First-principles data

Calculations on Ba3MnSe4 (space group I-43m, #217) with DFT-r2SCAN yield a volume of 30 Å³ per atom.
Calculations on Co3NiN (space group Pm-3m, #221) with DFT-PBE yield a largest atomic moment of 1.38 μB, a magnetisation of 1.16 T, a size of the spin polarisation at Fermi level of 75 % and a lead of parallel spins over the best other order of 74 meV per magnetic atom.